Compound; Symmetry; Theory; Remark; Formation energy from the elements [eV per atom]
orthorhombic PbHf2GeO8; Cmm2; AM05; doubtful: it includes the strain energy of another functional's geometry; -2.2
rhombohedral ZnHg3PbTe5; R3m; DFT (LDA); -; -0.2
tetragonal AuPt2Mg3; P4/mmm; hybrid DFT (HSE06); -; -0.8
hexagonal Rh3Zn; P-6m2; PET-OMat-S (machine-learned potential); -; -0.1
rhombohedral PbCd4S4Se; R3m; DFT-PBEsol; -; -0.5
tetragonal PdRuAs; P4/nmm; r²SCAN+SOC; -; -0.2
tetragonal MnVSe2; P-4m2; vdW-DF-C09; doubtful: it includes the strain energy of another functional's geometry; -0.4
SrPt4In; F-43m; DFT (r2SCAN); -; -0.7